| crystal | symmetry | functional | remark | hole effective mass (harmonic mean over directions) [m₀] |
|---|---|---|---|---|
| Ag2HgSnS2Se2 | C2, monoclinic | DFT-HSE06 | - | 0.263 |
| ordered Rb0.5K1.5Po | P-4m2, tetragonal | r2SCAN+D3(BJ)-ATM | doubtful | 2.505 |
| Tl2HfCl2Br4 | C2/m | rev-vdW-DF2 | doubtful | 1.499 |
| ScCu2AlO4 | P-3m1, trigonal | DFT (LDA) | doubtful | 1.057 |